First-principles data

1. Cu2CdIn2Se5(100) slab (#8), top layer InSe, then CuSe: r²SCAN+rVV10 work function 4.30 eV
2. antiperovskite Sc3InN(110) slab (#221), top layer a half layer of Sc, then ScInN: r²SCAN work function 2.79 eV
3. BaMg12(100) slab (#139), top layer a half layer of Mg, then Mg and 4 Mg: r²SCAN work function 3.76 eV
4. Sr2LaMg9(0001) slab (#166), top layer Mg, then Sr: r²SCAN work function 3.12 eV